Simulation summary

formula, system, method, remark, result
"orthorhombic Hf₀.₅Zr₀.₅O₂ thin film between (111)-oriented TiN electrodes, with 5.6 additional oxygen atoms per square nanometer", Hf atom (bonded to 1 N at 2.01 Å and 6 O at 2.10 to 2.38 Å; bonded to the added N; 2.9 Å into the orthorhombic Hf0.5Zr0.5O2 from the electrode's outer plane that the polarization points towards) at N on O's site (4.0 Å into the orthorhombic Hf0.5Zr0.5O2 from the electrode's outer plane that the polarization points towards) in a stack, r²SCAN ΔSCF, "atoms' shifts narrowly missed their lab check; one small model of the interface; the oxide has a head-to-head domain wall; without the defect, a final state screened by an electron from the metal, up to 1 eV under the poorly screened one; a final state screened by an electron from the metal, up to 1 eV under the poorly screened one; the frozen core made Hf's shifts 21% too large in test molecules", Hf 4f core-level shift relative to the same atom in the defect-free structure -0.12 eV
alpha-quartz silica, "Hf dopant on a Si site complexed with interstitial Na, charge +1, atom: Hf with 4 O at 1.92 to 1.96 Å, part of the defect", PBEsol ΔSCF on r²SCAN geometries, "such values missed their lab check, which had only other elements; the frozen core may make Hf's shifts 10 to 20% too large", ΔE_B(Hf 4f) relative to Hf_Si (q = 0) 0.89 eV